First-principles data

crystal, system, method, remark, calculated energy band gap [eV]
fluorite-type NpH2, "(001) biaxial strain, ε = +0.8%", HSE06, not the ground state, 0.00